We ran r²SCAN+SOC on the (100) surface of ThZn4 (I4/mmm) (6.3 Å film) and found that its DOS within ~0.2 eV of E<sub>F</sub> is 0.869 states/eV per atom.

When the (010) surface plane of La<sub>3</sub>Ir<sub>3</sub>Ga<sub>2</sub> (Cmcm) (11.8 Å film) is calculated with DFT-HSE06, the DOS within ~0.2 eV of E<sub>F</sub> is 0.401 states/eV per atom.

When the (110) surface plane of RuRh<sub>4</sub>Al<sub>5</sub> (P4/mmm) (8.4 Å film) is calculated with DFT-HSE06, the DOS within ~0.2 eV of E<sub>F</sub> is 0.306 states/eV per atom.

When the (010) surface plane of Y<sub>5</sub>ZrN<sub>6</sub> (C2/m) (10.2 Å film) is calculated with DFT-HSE06, the DOS within ~0.2 eV of E<sub>F</sub> is 0.218 states/eV per atom.